Calculated properties

RPBE//rev-vdW-DF2 predicts that the reaction Al(CH3)F2* → Al(CH3)F* + F* on Ru(0001) (remark: this method puts whole depositions too far uphill) has a ΔrE for separately adsorbed species of 0.92 eV. optB88-vdW//rev-vdW-DF2 predicts that the surface reaction CH3C(CH)(CH3)NH2_ads → CH3C(C)(CH3)NH2_ads + H_ads on single-crystal Mo(110) (remark: not checked against measurements) has a ΔrE for separately adsorbed species of -0.51 eV.